Calculated properties

We ran r²SCAN on Rb2PaUO6 in P4/mmm and found that its net spin moment is 0.00 Bohr magnetons per atom. We ran r²SCAN on Hf3Ti2Sn in Cmmm and found that its volume per atom is 20.5 Å^3/atom. We ran r2SCAN shifted to the HSE06 gap on Ca3OSe2 in C2/c and found that its nb(589 nm) is 2.21, its n(589 nm) at 29° from the a axis is 2.24 and its 589 nm refractive index for polarization 33° off the c-axis is 2.25. We ran r²SCAN on Bi3Pt3O11 in Pn-3 and found that its formation enthalpy is -0.99 eV per atom. When YAgGa in Imm2 is calculated with r²SCAN, the Re(ε) at 633 nm is -4.3 and the dielectric loss factor ε″ at 633 nm wavelength is 16. We ran r2SCAN+rVV10 on Ba2SnBr in C2/m and found that its calculated band gap with SOC is 0.00 eV. We ran r²SCAN on CaLaIrCu in Amm2 and found that its Fermi-level density of states is 0.55 per eV per atom. When AgPdSbSe3 in P2_12_12_1 is calculated with r2SCAN+rVV10, the effective mass of electrons is 0.51 m_0.